Compound  System  Theory  Remark  Lower bound on the transition state's imaginary frequency [cm-1]
Si(100)-(2×1), with one H on each dimer atom  etch step (*Si)2(*SiH)SiF + HF(g) + H2O(g) → (*Si)2SiF2 + *SiH2 + H2O(g) (HF breaking the Si-Si dimer bond, with H2O as the proton's relay), 1.18 nm² cell  r2SCAN+rVV10  -  381
SiO₂(0001) (α-quartz, 9.7 geminal SiOH/nm²)  etch step (*O)2SiF2 + H2O(g) + H2O(g) → (*O)SiF2(OH) + *OH + H2O(g) (H2O breaking the Si-O back bond, with a second H2O as the proton's relay), simulation cell of 1.44 nm²  r2SCAN+rVV10  -  238
(0001) surface of β-Si₃N₄ covered by 6.0 NH₂ and 6.0 NH per nm²  reaction N-Hf(NMe2)3* + NH3 + NH3 → N-Hf(NH2)(NMe2)2* + HNMe2 + NH3 (co-reactant's ligand exchange; following N-H* + Hf(NMe2)4 → N-Hf(NMe2)3* + HNMe2; the grafted Hf is bonded to one NH and one NH2 of the surface), A = 1.50 nm² per surface cell  r2SCAN+rVV10  -  1067
Si0.5Ge0.5(100)-(2×1), with one Cl on each dimer atom  etch step (*Ge)SiCl3 → *GeCl + SiCl2(g) (SiCl2 leaving; once the site has reacted with 2 HCl), at the Si that starts bonded to Cl at 2.03, Cl at 2.03, Cl at 2.04 and Ge at 2.43 Å, whose 2.03 Å bond breaks, whose 2.43 Å bond breaks, 1.22 nm² cell  r2SCAN+rVV10  includes the strain of a crowded layer; one random arrangement of the alloy; so low a frequency is only rough  139